DFT results

| formula | theory | remark | (-/2-) double acceptor level below the conduction band [eV] |
|---|---|---|---|
| substitutional O on the B site next to V_N in suspended monolayer h-BN | r²SCAN+rVV10+SOC | the electrons may not be bound; the conduction band edge is a weakly bound state; an unsure charge correction; such values missed their lab check | -0.85 |